Simulation summary

Task: estimate the vdW-DF3-opt2 result for Ti2CCl2 (space group P-3m1, no. 164).
Answer: exfoliation energy 18.68 meV/Å^2

Task: estimate the r2SCAN+D4 result for LiSb2Te4 (space group R-3m, no. 166).
Answer: exfoliation energy 18.0 meV/Å^2 and exfoliation energy without dispersion correction 6.4 meV/Å^2